DFT results

Formula & Space group & Case & Theory & Result \\
\hline
In$_2$Al$_2$As$_3$P & Fmm2 & - & PBE & unit cell dimension a 8.309 Å; unit-cell parameter b 8.337 Å; cell length c 11.80 Å \\
(010)-oriented K$_2$PtS$_2$ surface & Immm & film thickness 6.9 Å & RPBE & E$_{vac}$ − E$_{VBM}$ 3.8 eV \\